DFT results

When AlCu (R-3m) (+1% biaxial strain in the (10-10) plane, other dimensions held) is calculated with DFT (LDA) (remark: doubtful), the mean Fermi velocity ⟨vF⟩ is 7.749 10⁵ m/s.
We ran DFT-PBE on Ir3Ge7-type Mo3Sb7 (under 3 GPa) (remark: doubtful) and found that its DOS near EF (about ±0.4 eV) is 0.718 states/eV per atom.
We ran DFT-r2SCAN on orthorhombic BaAg2SnS4 (I222, orthorhombic) ((001)-plane biaxial strain: +1%, cell clamped out of plane) and found that its conduction-band effective mass is 0.32 m₀.
We ran SevenNet-0 (machine-learned potential) on rhombohedral ordered Ga0.5In0.5As0.5Sb0.5 (R3m, rhombohedral) (+3% uniaxial deformation along [0001]) and found that its volume per atom is 30 Å^3/atom.
We ran revPBE on tetragonal Ba2SrTi3O9 (P4/mmm, tetragonal) (remark: doubtful: it includes the strain energy of another functional's geometry) and found that its E_f is -3.1 eV per atom.
When rhombohedral Sb2S3 (R-3m, rhombohedral) (-1% (0001) biaxial strain) is calculated with LDA (VWN) (remark: doubtful: it includes the strain energy of another functional's geometry), the energy difference ΔE with respect to the unstrained lattice is -1.103 meV/atom.
We ran DFT-PBE on tetragonal Pb2FeNbO6 (P4/mmm, tetragonal) (remark: not the ground state) and found that its volume per atom is 13 Å^3/atom.
When monoclinic Zn4S3O (Cm, monoclinic) (-1.2% (010) biaxial strain) is calculated with DFT-PBEsol, the a is 13.30 Å, the b is 3.709 Å, the unit-cell edge length c is 6.215 Å, the D_calc is 4.573 g/cm3, the mean nearest-neighbour distance is 2.142 Å and the shortest O–neighbor distance in the first coordination shell is 1.995 Å.
We ran BLYP on HfZr2Ni3 (Amm2) and found that its DOS near EF (about ±0.4 eV) is 0.806 states/eV per atom.
We ran PBE+U on K4Mn2O5 (P21/c) and found that its largest local spin magnetic moment μ_spin is 3.980 Bohr magnetons.
We ran rigid-ion Morse (force field) on MgZn2O3 (Cm) (-0.8% biaxial strain in the (001) plane) and found that its energy difference ΔE with respect to the unstrained lattice is 0.811 meV/atom and its average in-plane stress (tensile positive) is -1.408 GPa.
We ran DFT-PBE on trigonal Pb3C2Ge (P3m1, trigonal) (ε = +4.5% along [0001], all other strain components zero) and found that its DOS near EF (about ±0.2 eV) is 0.295 states/eV per atom, its energy difference ΔE with respect to the unstrained lattice is 13.18 meV/atom and its longitudinal stress in uniaxial tension (+) or compression (−) is 3.446 GPa.
We ran DFT-PBEsol on rhombohedral ordered Ge0.75Sn0.25 (R3m, rhombohedral) (remark: doubtful: it includes the strain energy of another functional's geometry) and found that its E_f is 0.1 eV per atom.
We ran MACE-MPA-0 (machine-learned potential) on W2MnSi (Fm-3m) (remark: not the ground state) and found that its stiffness matrix element C11 is 191.2 GPa, its stiffness matrix element C12 is 220.2 GPa and its stiffness matrix element C44 is 38.40 GPa.
We ran DFT-PBE on WLi (Pmma) and found that its DOS near EF (about ±0.2 eV) is 0.769 states/eV per atom and its mean Fermi velocity ⟨vF⟩ is 4.115 10⁵ m/s.
We ran DFT-PBEsol on L11 NiCu (under 3 GPa) and found that its calculated energy gap is 0.0 eV.